Computed values

With r²SCAN+rVV10 on rescaled r²SCAN geometries, we obtain for the S interstitial in cubic wolfram (W) (space group Pm-3n, No. 223) (P_S2 = 1 bar, solid solution only, compounds not considered) (remark: not checked against measurements) a log₁₀ solubility of S (S/host atomic ratio) at 100 °C of -49.9, a log₁₀ solubility of S (S/host atomic ratio) at 400 °C of -30.1 and a log₁₀ solubility of S (S/host atomic ratio) at 800 °C of -20.8.
Calculations on the S interstitial in cubic ScAl (space group Pm-3m, No. 221) (in 1 bar H2S + 1 bar H2, provided no compound precipitates) with RPBE on rescaled r²SCAN geometries (remark: not checked against measurements) yield a log₁₀ solubility of S (S/host atomic ratio) at 100 °C of -3.5, a log₁₀ solubility of S (S/host atomic ratio) at 400 °C of -3.1 and a log₁₀ solubility of S (S/host atomic ratio) at 800 °C of -2.8.